First-principles data

Compound, System, Functional, Remark, Bond length O-Si [Å], Bond length O-Fe (to the adsorbate) [Å]
α-cristobalite SiO2(101) with 4.9 single silanols per nm², "surface O atom (bonded to Si, and to Fe of the adsorbate; 0.3 Å below the adsorbate-free surface's top heavy atom) beside the adsorbed product of the step O-H* + Fe(iPr-amd)2 → O-Fe(iPr-amd)* + HiPr-amd (iPr-amd = N,N'-diisopropylacetamidinato), coverage 0.61 per nm²", r²SCAN+rVV10, the product may have lower forms, 1.58, 1.85